According to r2SCAN+rVV10//rev-vdW-DF2, the dissociation of adsorbed CO₂ into adsorbed CO and O on O-precovered Ru(101̄5) (8.9 O atoms per nm²) (1.35 nm² cell) (remark: the same calculation in rev-vdW-DF2 missed its lab check on clean surfaces' barriers; the barrier may be too high, as the path starts above the reactants' lowest state; the layer rearranges into a higher form than its reference, and a lower one may exist; the search may have missed a lower arrangement of the layer) has a forward activation barrier from the adsorbed reactant of 1.07 eV and a transition-state level on the energy profile, with the gas-phase reactant as zero of 0.57 eV. At the rev-vdW-DF2 level, Si(nPr)(OMe)3 adsorbed on bare TiN(100) (coverage 0.56 per nm², intact) (remark: the same calculation in r2SCAN+rVV10 missed its lab check) shows an adsorption energy (negative if bound) of -1.92 eV. According to optB88-vdW//rev-vdW-DF2, the reaction Co(acac)2* → Co(acac)* + acac* on Si-terminated CoSi2(111) (acac: acetylacetonate) (remark: this method puts whole depositions too far uphill) has a reaction energy at infinite separation of the adsorbed species of -0.80 eV. According to HISS, interstitial O in amorphous In-Ga-Zn-O with an In:Ga:Zn atomic ratio of 2:1:1 (at a site where it rests at charge 0 as a peroxide ion, with O bonded to Zn at 2.09 Å, Zn at 2.13 Å, In at 2.36 Å, and O bonded to Ga at 1.95 Å, Zn at 2.08 Å, In at 2.36 Å) (remark: a learned potential made the glass; not checked against measurements, and a related check on crystals missed; one site in one model; includes a lasting rearrangement of the glass) has a (2−/0) charge transition level below the CBM of 1.38 eV and a (2−/0) charge transition level above the VBM of 1.98 eV. According to HSE06 on r2SCAN geometries, hexagonal SiC [P6₃mc, hexagonal] (4H polytype, in biaxial tension in (11-20), equal strains in the plane, free along its normal) (remark: not checked against measurements) has an ideal biaxial strength estimated at the r2SCAN peak strain of 48.5 GPa. According to r2SCAN-D4//ωB97X-D3(BJ), the gas-phase dissociative ionization e⁻ + ZrF → Zr + F⁺ + 2 e⁻ (remark: not checked against measurements; a ground state's spin is unsure; an atom's spin-orbit lowering may be too small) has an Eth (thermochemical, 0 K) of 24.02 eV. According to rev-vdW-DF2, the band of the rock of NH2 bonded to Si (the higher in wavenumber of 2 such; 4 modes per cell) at the reacting site after the step N-H* + MoF6 → N-MoF5* + HF on β-Si₃N₄(0001) with NH₂ and NH coverages of 6.0 and 6.0 nm⁻² (1.5 nm² cell) (remark: not checked against measurements; the product may have lower forms) has an absolute IR intensity A per cell (E-field perpendicular to the surface) of 14 km/mol. At the r2SCAN+rVV10 with HSE06 band edges level, interstitial N in trigonal Te [P3121] (remark: a lower state may be missing; this method missed its lab check) shows a most positive thermodynamically stable charge state of 1 e and a q_min (lowest stable charge state) of -1 e. At the ωB97M-V/SMD//B3LYP-D4 with no outer waters level, [SrF(OH)(H₂O)₆](aq) (distorted dodecahedral, singlet) shows a q_IAO(Sr) of 1.80 e, a q_IAO(F ligand) of -0.82 e, a mean IAO charge of the aqua ligands of -0.03 e, a hydroxide ligand IAO charge of -0.82 e and an intrinsic atomic orbital (IAO) charge of the most positive hydrogen of 0.424 e. At the r2SCAN+rVV10//rev-vdW-DF2 level, the dissociation of adsorbed BH₂Cl into adsorbed BHCl and H on Rh(111) (remark: not checked against measurements; the slab's lower magnetic state isn't used) shows a reaction energy at infinite separation of the adsorbed species of 0.34 eV. At the r2SCAN-D4//ωB97X-D3(BJ) level, the gas-phase dissociative electron attachment e⁻ + As(vinyl)2 → As(vinyl) + C2H3⁻ (remark: not checked against measurements) shows an Eth (thermochemical, 0 K) of 2.51 eV. At the rev-vdW-DF2 level, the N_Se substitution with a neighbouring V_Se on the far side of free-standing 1L 2H-MoSe₂ (remark: not checked against measurements) shows an E_f(q = 0), N₂ gas and solid Se references of 3.11 eV. According to PBEsol (partly with r2SCAN force constants) + T-matrix and Boltzmann transport, V on In's site in ZnInGaO4 [R3m] (ordered model, charge +2, no free-carrier scattering, 1e20 defects/cm³, averaged over directions) (remark: the same calculation in r2SCAN missed its lab check on dopants that give free carriers; the defect's scattering is probably a little low; the change in the bonds probably reaches beyond the atoms calculated; the real, disordered material conducts heat much less well) has a lattice thermal conductivity at 300 K with a boundary scattering length of 20 nm of 4.36 W m⁻¹ K⁻¹, a lattice thermal conductivity at 300 K with a boundary scattering length of 100 nm of 7.03 W m⁻¹ K⁻¹ and a lattice thermal conductivity at 300 K with a boundary scattering length of 1000 nm of 11.7 W m⁻¹ K⁻¹. According to transition-state theory on rev-vdW-DF2 on r2SCAN+rVV10 geometries, a single H atom on a pristine freestanding h-BN monolayer (remark: not checked against measurements; bonds of the sheet break open; the atom probably desorbs more easily than it passes; rough, by a factor of ten or more; no tunnelling) has a log10 of the jump frequency in s⁻¹ from the landing site over the through-membrane barrier at 25 °C of -40.6 and a log10 of the jump frequency in s⁻¹ from the landing site over the through-membrane barrier at 400 °C of -11.7. According to HSE06 hybrid DFT, B on S's site in Ge4Se3S [P-1] (an ordered alloy) has a nearest-neighbour B–Ge distance, charge state -3 of 2.09 Å and a B off-site displacement, q = -3 of 0.22 Å. At the scalar-relativistic CCSD(T) level, a free pair of neutral scandium and xenon atoms (lowest electronic state found, head-on collision, by centre-of-mass energy) (remark: not checked against measurements) shows a distance of closest approach r0 at E = 1000 eV of 0.614 Å and a distance of closest approach r0 at E = 3000 eV of 0.4252 Å. According to r2SCAN-D4 on a saddle from the learned potential OrbMol-v2, the gas-phase silylation RuCl4 + SiH4 → Ru(SiH3)Cl3 + HCl (remark: not checked against measurements; DFT didn't confirm this saddle; a ground state's spin is unsure) has an electronic energy of the singlet transition state relative to the separated reactants of 77.5 kJ mol⁻¹ and a transition-state electronic energy relative to the separated reactants (triplet path) of -13.6 kJ/mol. According to HSE06-D3(BJ)//r2SCAN+rVV10, the reaction La* + F* + CH3SH(g) → La(SCH3)* + HF(g) at a top La atom (originally bonded to 9 F) on LaF₃ surface with (0001) orientation (1.33 nm² cell) (remark: not checked against measurements) has an energy of reaction for ligand uptake of 0.42 eV. At the PBEsol (partly with r2SCAN force constants) + T-matrix and Boltzmann transport level, substitutional P on the B site in c-BN (charge +2, no free-carrier scattering, 1e20 defects/cm³) (remark: the same calculation in r2SCAN missed its lab check on dopants that give free carriers) shows an average phonon-defect relaxation rate 1/τ at 3 THz, mass mismatch only of 0.065 ns⁻¹, an average phonon-defect relaxation rate 1/τ at 4 THz, mass mismatch only of 0.23 ns⁻¹, an average phonon-defect relaxation rate 1/τ at 6 THz, mass mismatch only of 1.5 ns⁻¹, an average phonon-defect relaxation rate 1/τ at 8 THz, mass mismatch only of 7.4 ns⁻¹, an average phonon-defect relaxation rate 1/τ at 12 THz, mass mismatch only of 120 ns⁻¹ and an average phonon-defect relaxation rate 1/τ at 16 THz, mass mismatch only of 79 ns⁻¹. At the r2SCAN+rVV10 level, a free-standing (100) film of 3 cation layers cut from θ (C2/m) Al2O3 (indexed on a 11.8 × 2.9 × 5.6 Å cell, bare) (remark: not checked against measurements) shows a mean bond distance from O to its 2 nearest-neighbor cations at the surface where the vacuum level is higher of 1.67 Å, a mean Bader charge on O atoms coordinated to 2 cations on the higher-vacuum-level face of -1.62 e, a mean bond distance from O to its 3 nearest-neighbor cations at the surface where the vacuum level is higher of 1.86 Å, a mean Bader charge on O atoms coordinated to 3 cations on the higher-vacuum-level face of -1.67 e, a mean bond distance from O to its 4 nearest-neighbor cations at the surface where the vacuum level is higher of 1.93 Å and a mean Bader charge on O atoms coordinated to 4 cations on the higher-vacuum-level face of -1.69 e. At the rev-vdW-DF2 with spin-orbit coupling level, a van der Waals stack of 5 MoS₂ monolayers arranged as AbA BaB AbA BaB AbA (sites lettered from the bottom, anions in capitals) (remark: not checked against measurements) shows a theoretical electronic band gap of 0.93 eV. At the HSE06-D3(BJ)//r2SCAN+rVV10 level, bis(cyclopentadienyl)dimethylhafnium adsorbed on AlN(0001), with NH2 on three in four of the top Al atoms and NH3 on the rest (1.00 nm² cell) (remark: not checked against measurements; the polar slab has an unscreened field) shows a molecular adsorption energy (negative if bound) of -0.74 eV. At the r2SCAN+rVV10 level, HfCl₄ on an initially clean (110) surface of InP (coverage 0.68 per nm², intact) (remark: this method missed its lab check) shows an adsorption energy (negative if bound) of -1.49 eV. At the HSE06 on r2SCAN geometries level, an O atom (bonded to 1 Ga and 3 Zn; 2.85 Å from the defect) at interstitial H (charge -1; as a hydroxyl; nearest metals Zn at 2.2 Å, Ga at 2.3 Å, Zn at 2.5 Å, Zn at 2.6 Å and Zn at 2.7 Å) in amorphous ternary oxide containing gallium and zinc in a mole ratio of 1 to 5 (remark: such values missed their lab check; a learned potential made the glass; metals trap two of the electrons, and in HSE06 such forms are almost never as stable as charge +1; includes a lasting rearrangement of the glass; the sign means little, as η is near 1) shows a nuclear quadrupole coupling constant C_Q of ¹⁷O of 2.94 MHz.